Computed values

Crystal  Case  Method  Remark  Result
InP:Se (F-43m, [Se] = 1.2×10²¹ cm⁻³, 6.25% of the P sublattice)  periodic array of neutral dopants, at the undoped r2SCAN+rVV10 lattice, no spin-orbit coupling  HSE06 on r2SCAN geometries  not checked against measurements  electron Fermi energy (EF − Ec) from the unperturbed host band structure at the same carrier concentration 1.088 eV; electronic density of states at EF from the undoped band structure, rigidly filled with the same number of conduction electrons 7.3e+21 per eV per cm³
the gas-phase dissociation NiCl2⁻ → NiCl + Cl⁻  -  ωB97M-V//ωB97X-D3(BJ)  not checked against measurements; an electronic state is unsure  ΔE_diss(0 K) 3.11 eV
NiSi(010) (clean surface, Pnma indexing, b = shortest axis)  reacted SiH2 (split into SiH (on Ni and Si) and H (on Ni)), coverage 0.89 per nm²  r2SCAN on r2SCAN+rVV10 geometries  the thin slab distorts; the surface is metastable, as it has a lower form; other products may be lower  work function after adsorption 4.76 eV
clean Si(001)-(2×1) surface  band of the Ge-H stretch of GeH bonded to three Si (one mode per cell) at the reacting site after the step SiH3CH3(g) → SiH2CH3* + H* (at neighbouring atoms of two dimers in one row (bare Ge and bare Ge)), 2.4 nm² cell  rev-vdW-DF2  the product may have lower forms  harmonic vibrational frequency 1955 1/cm
shorted FeCAP made of (111)-oriented Pca21 Hf0.5Zr0.5O2 and Ti(0001) electrodes  6 cation planes thick, ordered alloy, hcp Ti strained to fit the film, abrupt single-domain model, polarization counted from cubic fluorite  r2SCAN+rVV10  not checked against measurements; the electrode is strained by up to 7.9%; an electrode reconstructed  out-of-plane polarization Pz of the film's central structure, evaluated at zero field with cubic fluorite as the reference 33.9 μC/cm2; displacement field D in the middle of the film 34.4 μC/cm2; relative change in out-of-plane lattice spacing from bulk to film center at the same in-plane lattice -0.1 %
amorphous SiCN:H dielectric whose H atomic fraction is 39% (represented by Si36N22C28H54)  reaction Si-N + HBr → Si-Br + H-N of one molecule with one Si-N bond, at one 1.77 Å bond picked as typical, with the attacked Si bonded to 1 N and 3 C, and the leaving N to 3 Si at angles of 113° and 119° to the bond  transition-state theory on r2SCAN+rVV10  not checked against measurements; the glass is a bond-switching model; the highest of 2 saddles; rough, as the saddle's unstable mode wasn't resolved; no tunnelling or back reaction  log10 of the reaction rate per bond in s⁻¹ at 400 °C, in equilibrium with the gas at 1 bar -3.7; log10 of the reaction rate per bond in s⁻¹ at 900 °C, in equilibrium with the gas at 1 bar 0.0
SiHMe3 adsorbed on bare RuAl(110)  coverage 1.00 per nm², intact  rev-vdW-DF2  the same calculation in r2SCAN+rVV10 missed its lab check; at best metastable, as a reacted form is lower in r2SCAN+rVV10  adsorption energy, defined as E(adsorbate/surface) − E(surface) − E(free adsorbate) -0.57 eV
wurtzite Ga0.75Sc0.25N with La on 8.33% of the cation sites  stress-free, one quasi-random Ga32Sc12La4N48 cell, single domain  LDA  the same calculation in r2SCAN+rVV10 missed its lab check  piezo coefficient d33 15.4 pm/V; piezo coefficient d31 -6.0 pm/V; piezo coefficient d15 -6.3 pm/V; film piezoelectric modulus d33,f under substrate clamping, along c 9.18 pm/V
dissociative electron attachment to gas-phase GeH3(CF3) yielding H⁻ and GeH2(CF3)  -  r2SCAN-D4//ωB97X-D3(BJ)  not checked against measurements  thermochemical threshold at 0 K 2.82 eV
H2 adsorbed on Al/Ir-terminated IrAl(110)  -  detailed balance with unit sticking on optB88-vdW//rev-vdW-DF2  the same calculation in rev-vdW-DF2 missed its lab check on binding energies  desorption rate constant at 200 °C, log10(k/s⁻¹) 11.5; desorption rate constant at 300 °C, log10(k/s⁻¹) 11.5; desorption rate constant at 400 °C, log10(k/s⁻¹) 11.4
amorphous In-Zn oxide (In:Zn = 1:3)  Zn atom (bonded to 4 O at 1.96 to 2.04 Å), defect-free, quenched sample 3  HSE06 on r2SCAN geometries  such values missed their lab check; a learned potential made the glass  QCC C_Q for Zn-67 16.9 MHz
TiN(100) (clean surface)  reaction PhNMe2 → C8H10N* + H* (by C-H scission, on the surface's metal atoms; PhNMe2 = N,N-dimethylaniline), 1.16 nm² cell, gas at 10 Pa  transition-state theory on optB88-vdW//r2SCAN+rVV10  r2SCAN+rVV10 missed its lab check on sticking probabilities  Arrhenius activation energy Ea with the adsorbed state as initial state, T = 250 °C 1.52 eV; common logarithm of the forward reaction rate coefficient (per second, from the adsorbed state) at 250 °C -2.1; log10(k_−1/s⁻¹) for the reverse step at 250 °C 6.6; decadic logarithm of the reaction probability per incident molecule at 250 °C -8.0